Simulation summary

## o-HfO2 (Pca21), F_O-O_i associate
PBE0 results
remark: the host may rearrange around F_O–O_i(+1)
binding energy for (F_O–O_i)[+] from F_O[+] + O_i[0] (energy released on pairing): 0.15 eV

## marcasite CrSb2(010) surface, top layer Sb, then Cr
r2SCAN results
scalar surface stress ½ Tr f (positive if tensile): 0.9 N/m